Computed values

At the MACE-MPA-0+D3(BJ) (machine-learned potential) level, Ca3Ag3As2P [P-62m] shows an elastic stiffness coefficient c44 of 45.15 GPa, a Γ-point frequency of the computational cell's topmost phonon branch of 233.1 cm-1, an energy of mixing ΔE_mix (reference states: CaAgAs and CaAgP, both in space group P-62m) of 4.976 meV/atom, a Poisson's ratio (Voigt–Reuss–Hill average) of 0.263, a polycrystalline longitudinal sound velocity of 4.815 km/s and a polycrystalline shear wave velocity of 2.731 km/s.
At the GGA-PBEsol level, Sr2NH [P-3m1] shows an elastic stiffness coefficient c44 of 15.45 GPa, a Poisson's ratio (Voigt–Reuss–Hill average) of 0.242, a polycrystalline longitudinal sound velocity of 4.241 km/s, a polycrystalline shear wave velocity of 2.473 km/s and a Debye temperature ΘD from the average sound velocity of 306.3 K.
At the HSE level, AgAlSiTe4 [I-4] shows an elastic stiffness coefficient c44 of 25.37 GPa, a Poisson's ratio (Voigt–Reuss–Hill average) of 0.236, a polycrystalline longitudinal sound velocity of 3.183 km/s, a polycrystalline shear wave velocity of 1.872 km/s and a Debye temperature ΘD from the average sound velocity of 196.7 K.
At the PET-MAD-S 1.6 (machine-learned potential) level, Au2Cu2Sn3Bi [P3m1] shows an elastic stiffness coefficient c44 of 27.83 GPa, a Poisson's ratio (Voigt–Reuss–Hill average) of 0.353, a polycrystalline longitudinal sound velocity of 3.357 km/s, a polycrystalline shear wave velocity of 1.599 km/s and a Debye temperature ΘD from the average sound velocity of 192.9 K.